| crystal | symmetry | functional | result |
|---|---|---|---|
| Al1 Ca1 F6 Na1 | P321, No. 150 | HSE06 hybrid DFT | electronic permittivity 1.87; refractive index 1.37; birefringence 0.002; reflectance below the gap 0.024; electronic polarisability 6.22 Å³ per formula unit |
| Al1 As1 Se1 Zn1 | R3m, No. 160 | r2SCAN meta-GGA | electronic permittivity 7.30; ionic permittivity 2.66; refractive index 2.70; birefringence 0.024; reflectance below the gap 0.211; electronic polarisability 14.7 Å³ per formula unit |
| Ba4 O12 Ti1 Zr3 | I4mm, No. 107 | HSE06 hybrid DFT | electronic permittivity 4.47; refractive index 2.11; birefringence 0.008; reflectance below the gap 0.128; electronic polarisability 36.7 Å³ per formula unit |
| Na2 O10 Sm2 Ti3 | I4/mmm, No. 139 | HSE06 hybrid DFT | electronic permittivity 4.26; refractive index 2.06; birefringence 0.113; reflectance below the gap 0.121; electronic polarisability 25.5 Å³ per formula unit |